Calculations on Zn2Be2Se3S in Pmn21 with HSE yield a complexity factor of the holes in HSE06 of 1.0, a hole mass in HSE06, in the lightest direction of 0.37 mₑ, a hole mass in HSE06, in the heaviest direction of 1.30 mₑ, a least vertical distance from the holes' band to the next, near its edge, in HSE06 of 0.10 eV, an assured complexity factor of the holes in HSE06 of 1.0 and an assured density-of-states mass of the holes in HSE06 of 0.64 mₑ.

With r²SCAN, we obtain for IrNiSi4 in I41/amd a bulk modulus of 186 GPa.

Calculations on Zn5Pt8Mg12 in R3m with r²SCAN yield a density of 8.53 g/cm³, an energy above competing phases of 69 meV/atom, a cohesive energy of 3.56 eV/atom and a states at Fermi level of 0.35 per eV per atom.

With HSE, we obtain for Cu5NaS3 in Cmcm a calculated least direct gap of 1.75 eV. Experiment gives Cu5NaS3 (P6322) an optical gap of 0.49 eV (hydrothermally synthesised, diffuse reflectance).